## ScCuBaS3 (space group #63)
r2SCAN meta-GGA results
magnetic moment per atom: 0.00 μ_B/atom

## BaWN3 (space group P21/c)
r2SCAN meta-GGA results
magnetic moment per atom: 0.00 μ_B/atom

## Zn4Se3S (space group P-43m)
r2SCAN meta-GGA results
magnetic moment per atom: 0.00 μ_B/atom

## CuAu-I ordered In0.5Ga0.5As (space group #115)
r2SCAN+rVV10 results
magnetic moment per atom: 0.00 μ_B/atom

## AlNiGe (space group #216)
r2SCAN meta-GGA results
magnetic moment per atom: 0.00 μ_B/atom

## Al3SrSi (space group #107)
r2SCAN meta-GGA results
magnetic moment per atom: 0.00 μ_B/atom

## CoBe3 (space group I4/mmm)
r2SCAN+rVV10 results
magnetic moment per atom: 0.25 μ_B/atom

## GaTa4Si (space group #124)
r2SCAN meta-GGA results
magnetic moment per atom: 0.00 μ_B/atom